According to HSE06, Rb3OCl [Pnma] has a calculated smallest direct band-gap energy E_g,dir of 1.88 eV.
At the r2SCAN+U level, MgMn8O30Si10 [P1, No. 1] (remark: the magnetic order is undecided) shows a magnetization M of 0.20 Bohr magnetons per atom.
At the r2SCAN+rVV10 level, Cu2Se2SiTe2Zn [Fmm2, No. 42] shows a ρ of 5.60 g/cc, an E_hull (compound itself excluded from the hull) of 46 meV per atom and a cohesive energy E_c of 3.45 eV/atom.
According to r²SCAN, a (111)-oriented double perovskite Ba2CoMoO6 surface (remark: may be polar) has a surface formation energy of 1.38 J/m2.